First-principles data

HSE12s run on CaTiO3 (R-3), neutral O vacancy, 40-atom cell finished: calculated widest gap near the Fermi level = 3.757 eV, calculated gap between filled and empty levels = 2.003 eV; vs experiment: undoped CaTiO3 (Pnma): band gap 3.6 eV (approximate)